First-principles data

PBEsol gives Pd2GeSi (space group Pmn21) a mass density of 8.580 g/cm3, an average nearest-neighbor distance of 2.458 Å, a lattice parameter along the a axis of 3.487 Å, a lattice parameter b of 5.667 Å, a lattice parameter c of 6.141 Å and an average distance from Pd to its 10 nearest neighbors of 2.687 Å.
PBEsol+D3 predicts that a 2D form of BiSbSe3 (parallel-stacked bilayer, Se on top of Sb) (remark: doubtful) has an ionisation energy of 5.5 eV.